DFT-LDA predicts that a neutral Mg interstitial in Mg2AgGeTe4 (space group I-42m) (32-atom cell, from the pure elements) (remark: doubtful: it includes the strain energy of another functional's geometry) has a defect formation energy of -1.28 eV.
rMS-RPBEl predicts that a neutral aluminum antisite on the vanadium site (Al_V) in VRh6Al (space group P4/mmm, tetragonal) (32-atom supercell, elemental reference states) (remark: doubtful: it includes the strain energy of another functional's geometry) has a defect formation energy of -0.05 eV.
r²SCAN+rVV10 gives a neutral boron antisite on the nitrogen site (B_N) in Y2CoNiB2N2 (space group P-4m2, tetragonal) (32-atom supercell, elemental reference states) a defect formation energy of 3.86 eV.
r2SCAN meta-GGA predicts that neutral interstitial niobium (Nb_i) in Sr3Nb2O7 (space group I4/mmm, tetragonal) (24-atom supercell, elemental reference states) has a defect formation energy of 9.59 eV.
HSE06 hybrid DFT gives a neutral Au interstitial in AuSn3 (space group C2) (32-atom cell, Sn-rich) (remark: doubtful: it includes the strain energy of another functional's geometry) a defect formation energy of 0.41 eV.
SevenNet-l3i5+D3(BJ) (machine-learned potential) predicts that a neutral vacancy on the nitrogen sublattice (V_N) (site 1 of 7) in Sc3InAl3N7 (space group Cm, monoclinic) (42-atom supercell, elemental reference states) has a defect formation energy of 3.06 eV.
HSE06 hybrid DFT gives a neutral O interstitial in ZnO (space group P3m1) (30-atom cell, O-rich) (remark: doubtful: it includes the strain energy of another functional's geometry) a defect formation energy of 2.13 eV.
r²SCAN+SOC predicts that a neutral carbon interstitial (C_i) in Pd5Au (space group C2/m, monoclinic) (36-atom cell, Au-rich growth conditions) (remark: doubtful: it includes the strain energy of another functional's geometry) has a defect formation energy of 0.77 eV.
MACE-MPA-0 (machine-learned potential) gives a neutral vacancy on the palladium sublattice (V_Pd) (next to 1 Fe and 11 Pd) in FePd8 (space group I4/mmm, tetragonal) (27-atom cell, Fe-rich growth conditions) a defect formation energy of 1.31 eV.
DFT (PBEsol) gives a neutral vacancy on the platinum sublattice (V_Pt) (next to 4 Pt and 8 Zn) in RhPt5Zn6 (space group P2/m, monoclinic) (24-atom supercell, elemental reference states) a defect formation energy of 1.42 eV.
HSE06 hybrid DFT gives a neutral hydrogen interstitial (H_i) in HfFeCo4 (space group F-43m, cubic) (24-atom supercell, elemental reference states) (remark: doubtful: it includes the strain energy of another functional's geometry) a defect formation energy of -0.06 eV.
AM05 predicts that a neutral titanium antisite on the silicon site (Ti_Si) (7-fold site) in TiCoNi2Si2 (space group P2_1/m, monoclinic) (24-atom supercell, elemental reference states) (remark: doubtful: it includes the strain energy of another functional's geometry) has a defect formation energy of 1.45 eV.
PET-OMat-S (machine-learned potential) gives a neutral vacancy on the beryllium sublattice (V_Be) in BeAl2Te4 (space group I-4, tetragonal) (35-atom supercell, elemental reference states) a defect formation energy of 1.75 eV.
DFT (PBEsol) predicts that a neutral copper antisite on the nickel site (Cu_Ni) (site 1 of 2) in CoNi2Cu (space group I-4m2, tetragonal) (36-atom supercell, elemental reference states) has a defect formation energy of 0.18 eV.
AM05 predicts that a neutral vacancy on the nickel sublattice (V_Ni) in SrNi2Al9 (space group P6/mmm, hexagonal) (24-atom supercell, elemental reference states) (remark: doubtful: it includes the strain energy of another functional's geometry) has a defect formation energy of 1.87 eV.
MACE-MPA-0+D3(BJ) (machine-learned potential) predicts that a neutral vacancy on the cadmium sublattice (V_Cd) (site 4 of 5) in Cd5ZnS3Se3 (space group Cm, monoclinic) (24-atom supercell, elemental reference states) has a defect formation energy of 2.79 eV.
HSE06 hybrid DFT gives neutral interstitial palladium (Pd_i) in Ti2PdN (space group P6_3/mmc, hexagonal) (32-atom supercell, elemental reference states) (remark: doubtful: it includes the strain energy of another functional's geometry) a defect formation energy of 4.42 eV.
AM05 predicts that a neutral vacancy on the silver sublattice (V_Ag) in AgNiPtO4 (space group Imma, orthorhombic) (28-atom supercell, elemental reference states) (remark: doubtful: it includes the strain energy of another functional's geometry) has a defect formation energy of 0.38 eV.
HSE06 hybrid DFT gives a neutral vacancy on the molybdenum sublattice (V_Mo) (site 1 of 3) in ordered W0.125Mo0.875 (space group R-3m, rhombohedral) (32-atom cell, Mo-rich growth conditions) (remark: doubtful: it includes the strain energy of another functional's geometry) a defect formation energy of 3.83 eV.
HSE06 hybrid DFT gives a neutral Se vacancy in CsAuSe2S (space group C2/c) (30-atom cell, from the pure elements) a defect formation energy of 0.26 eV.
r²SCAN+D3(BJ)-ATM gives a neutral vacancy on the silver sublattice (V_Ag) (site 1 of 2) in MgAg6Al (space group P4/mmm, tetragonal) (32-atom supercell, elemental reference states) a defect formation energy of 0.92 eV.
MACE-MPA-0 (machine-learned potential) gives neutral interstitial nickel (Ni_i) in WCo4NiSi9 (space group R3m, rhombohedral) (45-atom supercell, elemental reference states) a defect formation energy of -0.28 eV.
r²SCAN+SOC predicts that a neutral vacancy on the arsenic sublattice (V_As) in SrIr6SiAs3 (space group P-6m2, hexagonal) (33-atom supercell, elemental reference states) (remark: doubtful: it includes the strain energy of another functional's geometry) has a defect formation energy of 2.24 eV.
HSE06 hybrid DFT gives a neutral vacancy on the zirconium sublattice (V_Zr) (next to 3 Si and 4 Zn) in Zr2ZnSi (space group Amm2, orthorhombic) (28-atom supercell, elemental reference states) (remark: doubtful: it includes the strain energy of another functional's geometry) a defect formation energy of 3.78 eV.